PBEsol run on HfPtPdCu (I-4m2), (100) surface, 4.0 Å film finished: work function Φ = 4.6 eV
PBEsol+SOC run on Cr-Al compound CrAl (Imma, No. 74), (110)-oriented surface, 6.1 Å film (remark: doubtful) finished: work function Φ = 4.2 eV